| crystal | space group | theory | remark | result |
|---|---|---|---|---|
| Zr<sub>2</sub>Ni<sub>3</sub>Al<sub>5</sub> | Cmc2<sub>1</sub>, No. 36 | r²SCAN | - | ε″ (interband, 3 eV) 14; ε″ (interband, 5 eV) 9.4 |
| La<sub>2</sub>YO<sub>3</sub> | P-3m1, No. 164 | r²SCAN | - | plasma frequency 4.63 eV; rms Fermi velocity ⟨v_F²⟩^(1/2) 5.22 ×10⁵ m/s; figure of merit ρ<sub>0λ</sub> 13.0 ×10⁻¹⁶ Ω m²; smallest principal plasma frequency 4.51 eV; highest plasma frequency ω<sub>p</sub> in any direction 4.85 eV; product of bulk resistivity and mean free path (ρ<sub>0λ</sub>) along the optimal axis 11.7 ×10⁻¹⁶ Ω m² |
| CeTi4S8 | R-3m | r²SCAN | - | average volume per atom 21.2 Å³ per atom |
| Rb2NaAsCl6 | I4/m | r2SCAN+rVV10 | - | magnitude of the Na quadrupole coupling constant 0.658 MHz; highest Na NQR frequency 0.329 MHz; zz component of the As electric-field-gradient tensor in its principal axis system 0.65 ×10²¹ V/m²; asymmetry parameter η of the As EFG tensor 0.00; magnitude of the As quadrupole coupling constant 4.92 MHz; highest As NQR frequency 2.46 MHz |
| Tl<sub>3</sub>La<sub>2</sub>BiSe<sub>6</sub> | C2/m, No. 12 | HSE06 | - | calculated E<sub>g</sub> (direct) 2.12 eV; calculated band gap including spin-orbit coupling 0.94 eV; calculated lowest direct energy gap with spin–orbit effects 1.64 eV |
| ScCrRh<sub>4</sub>Al<sub>2</sub> | P4/mmm, No. 123 | r²SCAN | - | scandium 3d density of states at the Fermi energy per eV per scandium atom 0.078; chromium 3d density of states at the Fermi energy per eV per chromium atom 1.39; rhodium 4d density of states at the Fermi energy per eV per rhodium atom 0.53; aluminum 3p density of states at the Fermi energy per eV per aluminum atom 0.097 |
| C<sub>16</sub>H<sub>16</sub>N<sub>4</sub>O | P-1, No. 2 | r2SCAN+rVV10 shifted to the HSE06 gap | - | principal refractive index at 589 nm (9° from b) 1.65; n (λ = 589 nm, E at 32° to a) 1.85; refractive index n for 589 nm light polarised at 30° to the c axis 2.35 |
| ZrIr | Pm-3m, No. 221 | r²SCAN | elastically unstable | elastic constant C<sub>11</sub> 177 GPa; elastic constant C<sub>12</sub> 215 GPa; elastic constant C<sub>44</sub> 56.0 GPa |
| BaCu<sub>2</sub>Ga | Pmmn, No. 59 | r²SCAN | - | zz component of the Ba electric-field-gradient tensor in its principal axis system -13.6 ×10²¹ V/m²; asymmetry parameter η of the Ba EFG tensor 0.25; magnitude of the Ba quadrupole coupling constant 77.7 MHz; highest Ba NQR frequency 39.3 MHz; zz component of the Cu electric-field-gradient tensor in its principal axis system 6.28 ×10²¹ V/m²; asymmetry parameter η of the Cu EFG tensor 0.18 |
| MnTi(PO4)2 | P21/m | r2SCAN+U | - | zz component of the Mn electric-field-gradient tensor in its principal axis system -7.44 ×10²¹ V/m²; asymmetry parameter η of the Mn EFG tensor 0.20; magnitude of the Mn quadrupole coupling constant 59.4 MHz; highest Mn NQR frequency 17.7 MHz; zz component of the Ti electric-field-gradient tensor in its principal axis system 5.68 ×10²¹ V/m²; asymmetry parameter η of the Ti EFG tensor 0.71 |
| CaCoF<sub>4</sub> | I4/mcm, No. 140 | r2SCAN+U | - | avg. Bader vol. (Ca) 10.9 Å^3; avg. Bader vol. (Co) 10.2 Å^3; avg. Bader vol. (F) 13.2 Å^3 |
| MgMnTi(PO<sub>4</sub>)<sub>3</sub> | Cc, No. 9 | HSE06 | - | calculated E<sub>g</sub> (direct) 2.79 eV |
| BaV(AsO<sub>4</sub>)<sub>2</sub> | C2/m, No. 12 | r2SCAN+U | - | hull distance 0.0 meV atom⁻¹; mass density 4.47 g/cc |
| Sc<sub>3</sub>Hf<sub>2</sub>Cu<sub>3</sub> | Immm, No. 71 | r²SCAN | - | width of the photon-energy range with hyperbolic dispersion 0.00 eV; avg. Im ε<sub>inter</sub> for λ from 800 to 2500 nm 35 |
| K3PaGe2Te6 | C2/m | r2SCAN+rVV10 shifted to the HSE06 gap | - | calculated optical absorption onset relative to E<sub>g</sub> 0.25 eV; threshold energy for direct absorption of 10 per micrometer 2.29 eV; direct absorption coefficient at 589 nm 1.4 per μm; ideal PCE at 0.5 μm absorber thickness (direct transitions only) 19.0 % |
| Sc3PtIn2 | Cmmm | r²SCAN | - | avg. Im ε<sub>inter</sub> for λ from 800 to 2500 nm 30 |